## Sr2Pd3 (C2/c), Ca substituting for Sr, 1 in 12
SevenNet-l3i5 (machine-learned potential) results
ΔE_sub: -0.07 eV